First-principles data

At the r²SCAN level, SnSi₅Ge₆ in P3m1 (+1.5% equibiaxial strain in (0001)) shows a lattice constant a of 4.031 Å, a lattice constant c of 19.68 Å, a density of 4.166 g/cm³, a mean distance to the nearest neighbour of 2.433 Å, a shortest distance from Sn to its first shell of neighbours of 2.556 Å and a longest distance from Sn to its first shell of neighbours of 2.645 Å.

At the revTPSS level, Fe₂CoNi₂ in I4mm shows a magnetic moment of 1.60 μB per atom.

At the HSE06@PBE level, YLuTa₂O₈ in C2 (+2.4% equibiaxial strain in (001)) shows a computed band gap of 6.13 eV.

At the GGA-PBEsol level, trirutile MgBi₂O₆ shows a density of 7.735 g/cm³, a mean distance to the nearest neighbour of 2.088 Å, a lattice constant a of 4.852 Å, a lattice constant c of 9.816 Å and a mean distance from the Bi site to its 6 nearest neighbours of 2.118 Å. Measurements on it find a = 4.826, c = 9.719 Å (trirutile, X-ray diffraction).